Within transition-state theory on rev-vdW-DF2//r2SCAN+rVV10, the reaction O-H* + HfCl4 → O-HfCl3* + HCl at a full inhibitor layer of bis(dimethylamino)dimethylsilane (bound by SiMe2(NMe2)2 + H* → SiC4H12N* + C2H7N; 2.1 per nm²), less one molecule per cell, on amorphous SiO2 with 4.1 OH per nm² (1.45 nm² cell, gas at 10 Pa) (remark: not checked against measurements; an unconfirmed saddle; one patch of a glass that a learned potential made; the reference layer relaxed to a lower form; the slab has a lower form; with estimated vibrations) is found to have a log10 of the net rate per site in s⁻¹ at 150 °C, ignoring competing reactions of 1.9, a log10 of the net rate per site in s⁻¹ at 250 °C, ignoring competing reactions of 1.3 and a log10 of the net rate per site in s⁻¹ at 350 °C, ignoring competing reactions of 1.0.
Within transition-state theory on rev-vdW-DF2//r2SCAN+rVV10, the reaction nPrCOOH → C4H7O2* + H* (by C-H scission; nPrCOOH = butanoic acid) on bare W(110) (1.13 nm² cell, gas at 10 Pa) (remark: this method missed its lab check on sticking probabilities; assumes that the H is carried off; the adsorbed molecule has a nearly broken bond) is found to have a log10 of the net rate per site in s⁻¹ at 150 °C, ignoring competing reactions of 4.4, a log10 of the net rate per site in s⁻¹ at 250 °C, ignoring competing reactions of 4.4, a log10 of the net rate per site in s⁻¹ at 350 °C, ignoring competing reactions of 4.4 and a log10 of the net rate per site in s⁻¹ at 450 °C, ignoring competing reactions of 4.3.
Within transition-state theory on optB88-vdW//r2SCAN+rVV10, the reaction C4H7O2* + H* → nPrCOOH at a full inhibitor layer of butanoic acid (bound by nPrCOOH + OH* → C4H7O2* + H2O; 5.0 per nm²) on amorphous HfO2 surface bearing 6.7 OH groups per nm² (lateral cell area: 1.19 nm²) (remark: r2SCAN+rVV10 missed its lab check on layers' densities and losses; one patch of a glass that a learned potential made; the loss may only thin the layer) is found to have a log10 of the net rate per site in s⁻¹ at 150 °C, ignoring competing reactions of -11.4, a log10 of the net rate per site in s⁻¹ at 250 °C, ignoring competing reactions of -5.6, a log10 of the net rate per site in s⁻¹ at 350 °C, ignoring competing reactions of -1.6 and a log10 of the net rate per site in s⁻¹ at 450 °C, ignoring competing reactions of 1.3.
The reaction Ru(EtCp)2 → C14H17Ru* + H* (by C-H scission; Ru(EtCp)2 = bis(ethylcyclopentadienyl)ruthenium) at a full inhibitor layer of 3-hexyne (bound by hexyne → C6H9* + ½ H2; 3.3 per nm²) on bare Mo(110) (1.54 nm² cell, gas at 10 Pa) was studied in transition-state theory on rev-vdW-DF2//r2SCAN+rVV10 (remark: not checked against measurements; an unconfirmed saddle; assumes that the H is carried off; the inhibitors move aside, over an unknown barrier; with estimated vibrations), where its log10 of the net rate per site in s⁻¹ at 150 °C, ignoring competing reactions equals -15.9, its log10 of the net rate per site in s⁻¹ at 250 °C, ignoring competing reactions equals -13.2 and its log10 of the net rate per site in s⁻¹ at 350 °C, ignoring competing reactions equals -11.2.
Within transition-state theory on r2SCAN+rVV10, the reaction N-H* + HfCp(NMe2)3 → N-Hf(C5H5)(NMe2)2* + HNMe2 (HfCp(NMe2)3 = (cyclopentadienyl)tris(dimethylamido)hafnium) at a full inhibitor layer of pivalic acid (bound by tBuCOOH + NH2* → C5H9O2* + NH3; 3.4 per nm²) on NH2/NH-terminated amorphous Si3N4 (4.3 NH2/nm², 4.3 NH/nm²) (1.16 nm² surface unit cell, gas-phase pressure of 10 Pa) (remark: not checked against measurements; from a constrained structure, not a true saddle; its edge-sharing tetrahedra may be unusually reactive; one patch of a glass that a learned potential made; the final products' energy is unknown; the slab has a lower form; with estimated vibrations) is found to have a log10 of the net rate per site in s⁻¹ at 150 °C, ignoring competing reactions of -117.1, a log10 of the net rate per site in s⁻¹ at 250 °C, ignoring competing reactions of -95.6 and a log10 of the net rate per site in s⁻¹ at 350 °C, ignoring competing reactions of -80.9.
Within transition-state theory on optB88-vdW//r2SCAN+rVV10, the reaction HfCpCl3 → Hf(C5H5)Cl2* + Cl* (HfCpCl3 = trichloro(cyclopentadienyl)hafnium) at a full inhibitor layer of (dimethylamino)trimethylsilane (bound by SiMe3(NMe2) → SiC5H14N* + ½ H2; 1.9 per nm²) on clean Ru(0001) (1.57 nm² surface unit cell, gas-phase pressure of 10 Pa) (remark: not checked against measurements; from a constrained structure, not a true saddle; the inhibitors move aside, over an unknown barrier; the product can fall back, so it assumes a further step that takes 1 s; the top may be a constrained point on the way into the layer; with estimated vibrations) is found to have a log10 of the net rate per site in s⁻¹ at 150 °C, ignoring competing reactions of -2.2, a log10 of the net rate per site in s⁻¹ at 250 °C, ignoring competing reactions of -4.5 and a log10 of the net rate per site in s⁻¹ at 350 °C, ignoring competing reactions of -6.1.
Within transition-state theory on r2SCAN+rVV10, the reaction O-[C3H9Si]* + Hf(NMe2)4 → O-Hf(NMe2)3* + [C3H9Si]NMe2 (Hf(NMe2)4 = tetrakis(dimethylamido)hafnium) at a full inhibitor layer of (dimethylamino)trimethylsilane (bound by SiMe3(NMe2) + H* → SiC3H9* + C2H7N; 2.7 per nm²), less one molecule per cell, on amorphous Al2O3 surface bearing 7.2 OH groups per nm² (1.11 nm² surface unit cell, gas-phase pressure of 10 Pa) (remark: not checked against measurements; one patch of a glass that a learned potential made; the slab has a lower form; with estimated vibrations) is found to have a log10 of the net rate per site in s⁻¹ at 150 °C, ignoring competing reactions of -8.8, a log10 of the net rate per site in s⁻¹ at 250 °C, ignoring competing reactions of -8.4 and a log10 of the net rate per site in s⁻¹ at 350 °C, ignoring competing reactions of -8.1.
Within transition-state theory on rev-vdW-DF2//r2SCAN+rVV10, the reaction butanal → C4H8O* (in which its C bonds to the surface's N) on bare (100) face of TiN (1.16 nm² surface unit cell, gas-phase pressure of 10 Pa) (remark: this method missed its lab check on sticking probabilities; the path was followed in a higher electronic state; the product can fall back, so it assumes a further step that takes 1 s; with estimated vibrations) is found to have a log10 of the net rate per site in s⁻¹ at 150 °C, ignoring competing reactions of -2.6, a log10 of the net rate per site in s⁻¹ at 250 °C, ignoring competing reactions of -4.7, a log10 of the net rate per site in s⁻¹ at 350 °C, ignoring competing reactions of -6.2 and a log10 of the net rate per site in s⁻¹ at 450 °C, ignoring competing reactions of -7.2.